Q: What does DFT-PBEsol give for SnInAlSrO6 (No. 146)?
A: The mean atomic volume is 14 Å3/atom.

Task: estimate the DFT-r2SCAN result for Co6CuRuAl4 (I4mm) (remark: doubtful: it relaxed to a cell whose proportions differ from the given one's by over 8%).
Answer: DOS near EF (about ±0.4 eV) 0.700 states/eV per atom, spin polarisation near the Fermi level -49.59 %, arithmetic mean of the Voigt and Reuss shear moduli 72.38 GPa, isotropic Young's modulus in the Voigt–Reuss–Hill (VRH) scheme 188.2 GPa, frequency of the highest optical mode at Γ in the computed cell 357.9 cm^-1 and maximum local spin moment 1.712 Bohr magnetons

Q: What does MACE-MPA-0 (machine-learned potential) give for PbInIr2 (No. 123)?
A: The mean atomic volume is 18 Å3/atom.

Task: estimate the PET-OMAD-S (machine-learned potential) result for Zn2CdMg2Te5 (No. 119).
Answer: B0 40 GPa